harmonic transition-state theory on RPBE//rev-vdW-DF2 predicts that the decomposition of the SiBr adsorbate to Br and Si adatoms on silicon-terminated tetragonal MoSi$_{2}$(112) (remark: the surface itself rearranges) has a log10 of the forward rate constant in s⁻¹ at 200 °C of 9.5, a log10 of the forward rate constant in s⁻¹ at 300 °C of 10.0 and a log10 of the forward rate constant in s⁻¹ at 400 °C of 10.3.